Simulation summary

Crystal; Symmetry; Theory; Remark; Mixing energy relative to In2PAs and Al2PAs in the R3m structure [meV per atom]
AlInPAs; Pm; DFT-r2SCAN; doubtful: it includes the strain energy of another functional's geometry; 13.57